Computed values

1. Ge substituting for Ta in amorphous Ta36Si14N50, averaged over sites: DFT (r2SCAN) (remark: not checked against measurements; a learned potential made the glass; only 1 site gave a value; sites were chosen for an easy hop of the host's atom) binding energy to a neighboring Ta vacancy (positive = attractive) -0.04 eV, jump barrier into an adjacent tantalum vacancy 1.05 eV, Q − Q_self for the vacancy hop, with Ta as the self-diffusing atom (barrier difference less binding) 0.08 eV
2. Si36N22C28H54 model of a-SiCN:H at 39 at% H, one triplet O2 molecule, single-cell bottleneck, center-to-nearest-atom distance 1.9 Å in the pristine glass, closest approach 2.30 Å between O and H: PBE0-D3(BJ) on r²SCAN+rVV10 geometries (remark: not checked against measurements; the glass is a bond-switching model; the search can miss sites where the gas takes an electron or reacts) bottleneck energy of the easiest permeation path through the glass, relative to the permeant in vacuum 0.10 eV, E_TS − E_min for diffusion (TS: highest point of the easiest path through the glass, min: lowest-energy site) 0.31 eV
3. Ru in P6_3/mmc, hydrogen interstitial defect: DFT (PBEsol) (remark: not checked against measurements) formation energy relative to the most stable H site 0.00 eV
4. amorphous In-Zn oxide (In:Zn = 2:1), H atom (neighbours In at 1.87 Å (which has 5 O), In at 2.11 Å (5 O); nearest O at 2.40 and 2.50 Å) at an O vacancy holding one H (charge 0; as H on metal; the missing O was bonded to 4 In; nearest metals In at 2.0 Å, In at 2.2 Å, In at 2.2 Å, In at 2.7 Å and Zn at 3.6 Å): HSE06 on r²SCAN geometries (remark: a learned potential made the glass; it may ionize in a larger cell; this form is never the stable one in HSE06) s-channel spin population in the atom's projector augmented-wave sphere 0.006 electrons
5. Cu in Fm-3m, chlorine diffusing interstitially: r²SCAN+rVV10 + harmonic transition-state theory on rescaled r²SCAN geometries and vibrations (remark: not checked against measurements; the small cell strains the interstitial, raising its energy; the small cell strains the saddle, raising its energy; most of the impurity would be trapped at vacancies, so a measured diffusivity would be lower) log₁₀ D (D in m²/s) at 100 °C -11.2, log₁₀ D (D in m²/s) at 400 °C -9.1, log₁₀ D (D in m²/s) at 800 °C -8.1, Arrhenius activation energy E_a of diffusion at 400 °C 0.34 eV, base-10 logarithm of the Arrhenius prefactor for diffusion in m²/s at 400 °C -6.5
6. clean RuAl(110) surface, surface Ru atom (bonded to 6 Al and 4 Ru, and to S of the adsorbate; 0.1 Å above the adsorbate-free surface's top heavy atom; one of 2 alike) beside intact adsorbed EtSH, at a coverage of 1.00/nm²: RPBE ΔSCF on r²SCAN+rVV10 geometries (remark: its lab check passed, but had no case like this; its calibration, in a metal, may not carry over; at best metastable, as a reacted form is lower) Ru 3d5/2 XPS peak position on a Fermi-referenced binding-energy scale calibrated with one measured line 278.91 eV
7. diamond cubic Si in Fd-3m, pair made of zinc at a substitutional site and zinc at a substitutional site, defect charge of -2: DFT (r2SCAN) (remark: such values missed their lab check; one k-point can split like atoms by about 0.3 eV; the frozen core may make Si's shifts 10 to 20% too large) mean initial-state Si 2p binding energy shift of 6 atoms at 3.0 Å from the defect centre, relative to the pristine crystal -1.09 eV, mean initial-state Si 2p binding energy shift of 3 atoms at 4.1 Å from the defect centre, relative to the pristine crystal -0.61 eV, mean initial-state Si 2p binding energy shift of 6 atoms at 4.8 Å from the defect centre, relative to the pristine crystal -0.46 eV
8. Co(0001)-supported Pt2 cluster, lowest-energy geometry found, no chemical reaction with the support: RPBE (remark: the same calculation in r2SCAN+rVV10 missed its lab check) binding energy per atom relative to isolated adatoms (positive = bound) 0.11 eV, adatom detachment energy (one atom, final state an isolated adatom) 0.21 eV, energy per atom relative to the bulk metal 0.33 eV, binding energy per atom relative to free atoms (positive = bound) 4.50 eV